{"formula": "WTe2", "case": "sheet", "xc": "CHGNet 0.3.0 (machine-learned potential)", "lowest zone-center optical phonon frequency (negative if imaginary) [1/cm]": 85.10}